1. monoclinic PtS4Zr (space group P2/m), -0.8% biaxial strain in the (100) plane: PBE+D3(BJ) energy relative to the unstrained cell 1.207 meV/atom, mean in-plane stress, positive in tension -1.170 GPa
2. 8H-zinc sulphide (space group P63mc), -0.75% uniaxial strain along [0001]: DFT-PBE energy relative to the unstrained cell 0.505 meV/atom, uniaxial stress, positive in tension -0.862 GPa
3. monoclinic silicon (space group C2/m), +0.8% biaxial strain in the (001) plane: GFN1-xTB (tight binding) energy relative to the unstrained cell 1.115 meV/atom, mean in-plane stress, positive in tension 0.969 GPa
4. tetragonal Al2Co2Ti (space group I4mm), -2% uniaxial strain along [100]: PET-OMAD-S (machine-learned potential) energy relative to the unstrained cell 3.268 meV/atom, uniaxial stress, positive in tension -4.405 GPa
5. hexagonal Mg3Sr (space group P63/mmc), +2.25% biaxial strain in the (0001) plane: DFT-PBE (remark: doubtful) energy relative to the unstrained cell 2.643 meV/atom
6. MnP-type platinum silicide, +3% biaxial strain in the (001) plane, other dimensions held: DFT-PBE (remark: doubtful) energy relative to the unstrained cell 29.30 meV/atom
7. body-centered cubic tantalum, -1% biaxial strain in the (001) plane: spline MEAM (force field) energy relative to the unstrained cell 2.747 meV/atom, mean in-plane stress, positive in tension -2.437 GPa
8. monoclinic BrCl2La (space group Pm), -3% uniaxial strain along [100]: DFT-PBEsol energy relative to the unstrained cell 2.676 meV/atom, uniaxial stress, positive in tension -1.052 GPa
9. trigonal ordered Si0.5Ge0.25Sn0.25 (space group P3m1), +1.5% uniaxial strain along [0001]: MACE-MPA-0 (machine-learned potential) energy relative to the unstrained cell 1.894 meV/atom, uniaxial stress, positive in tension 1.630 GPa
10. γ-CuBr (space group F-43m), +3% biaxial strain in the (001) plane: PET-OMAD-S (machine-learned potential) energy relative to the unstrained cell 3.097 meV/atom, mean in-plane stress, positive in tension 0.813 GPa
11. rhombohedral ordered ZnSe0.5Te0.5 (space group R3m), -3% biaxial strain in the (0001) plane: DFT-PBE energy relative to the unstrained cell 16.61 meV/atom, mean in-plane stress, positive in tension -3.376 GPa
12. monoclinic ordered Sn0.25Ge0.5625Si0.1875 (space group Cm), -1% biaxial strain in the (100) plane: TPSS energy relative to the unstrained cell 2.145 meV/atom, mean in-plane stress, positive in tension -1.355 GPa
13. orthorhombic ordered W0.5Mo0.5GeSi (space group Amm2), +0.5% biaxial strain in the (001) plane: DFT-PBE energy relative to the unstrained cell 0.912 meV/atom, mean in-plane stress, positive in tension 2.112 GPa
14. BaSrHfTiO6 (space group Pmmm), -0.5% biaxial strain in the (001) plane: PET-MAD-S 1.6+D3(BJ) (machine-learned potential) energy relative to the unstrained cell 0.730 meV/atom, mean in-plane stress, positive in tension -1.799 GPa
15. monoclinic Hf3NbO8 (space group P2/m), +2% uniaxial strain along [010]: DFT-r2SCAN energy relative to the unstrained cell 5.237 meV/atom, uniaxial stress, positive in tension 6.823 GPa
16. monoclinic dicopper tin trisulfide (space group Cc), -0.8% uniaxial strain along [010]: MACE-MPA-0 (machine-learned potential) energy relative to the unstrained cell 0.263 meV/atom, uniaxial stress, positive in tension -0.512 GPa
17. orthorhombic Ag2AuCuIn12 (space group Pmm2), -0.8% biaxial strain in the (100) plane: PET-OMat-S (machine-learned potential) energy relative to the unstrained cell 0.287 meV/atom, mean in-plane stress, positive in tension -0.227 GPa
18. orthorhombic ordered Sc0.5In0.25Ga0.25N (space group Pmm2), +1% biaxial strain in the (001) plane: PET-OMAD-S (machine-learned potential) energy relative to the unstrained cell 2.849 meV/atom, mean in-plane stress, positive in tension 4.053 GPa
19. cubic ordered TlMg0.5Zn0.5H3 (space group Fm-3m), +0.8% biaxial strain in the (110) plane: PET-MAD-S 1.6 (machine-learned potential) energy relative to the unstrained cell 0.508 meV/atom, mean in-plane stress, positive in tension 0.797 GPa
20. Ga2Al3P3As2 (space group R3m), +0.75% biaxial strain in the (0001) plane: PET-OMat-S (machine-learned potential) energy relative to the unstrained cell 1.266 meV/atom, mean in-plane stress, positive in tension 1.218 GPa
21. rhombohedral ordered Cd0.4Zn0.6S (space group R3m), -1% biaxial strain in the (11-20) plane: PET-OMat-S+D3(BJ) (machine-learned potential) energy relative to the unstrained cell 1.547 meV/atom, mean in-plane stress, positive in tension -1.116 GPa
22. monoclinic C5GePb5Sn (space group Cm), +1% biaxial strain in the (001) plane: PET-OMAD-S (machine-learned potential) energy relative to the unstrained cell 2.090 meV/atom, mean in-plane stress, positive in tension 1.682 GPa
23. MoSSe, freestanding sheet, +1.5% biaxial strain in its plane: SCAN energy relative to the unstrained cell 6.597 meV/atom, mean in-plane stress, positive in tension 2.211 N/m
24. zinc-blende cadmium sulphide, -1.5% uniaxial strain along [001]: DFT-r2SCAN energy relative to the unstrained cell 0.504 meV/atom, uniaxial stress, positive in tension -0.370 GPa
25. orthorhombic ordered Si0.5Ge0.5 (space group Pmma), -3% biaxial strain in the (100) plane: DFT-PBE energy relative to the unstrained cell 22.59 meV/atom, mean in-plane stress, positive in tension -5.542 GPa
26. RuIrCo2 (space group C2/m), +1.6% uniaxial strain along [010]: PET-OMat-S (machine-learned potential) energy relative to the unstrained cell 3.603 meV/atom, uniaxial stress, positive in tension 5.578 GPa
27. cubic ScZr3 (space group Pm-3m), +2.25% shear strain between [110] and [001]: PET-MAD-S 1.6 (machine-learned potential) energy relative to the unstrained cell 1.294 meV/atom, shear stress 0.821 GPa
28. rhombohedral C5Hf2Mo3 (space group R-3m), +1% biaxial strain in the (0001) plane: PET-MAD-S 1.6 (machine-learned potential) energy relative to the unstrained cell 3.594 meV/atom, mean in-plane stress, positive in tension 5.236 GPa
29. alpha-H2LiN, +2.25% shear strain between [001] and [110]: DFT-PBEsol energy relative to the unstrained cell 0.170 meV/atom, shear stress 0.326 GPa
30. CdZnSnO4 (space group Pmma), +0.8% biaxial strain in the (001) plane: SevenNet-0 (machine-learned potential) energy relative to the unstrained cell 0.889 meV/atom, mean in-plane stress, positive in tension 1.328 GPa
31. LiSbS2 (space group R-3m), +2% uniaxial strain along [11-20]: PBEsol+D3 energy relative to the unstrained cell 2.207 meV/atom, uniaxial stress, positive in tension 1.775 GPa
32. Hg2STe (space group P-4m2), -1% biaxial strain in the (001) plane: DFT-PBE energy relative to the unstrained cell 0.787 meV/atom, mean in-plane stress, positive in tension -0.399 GPa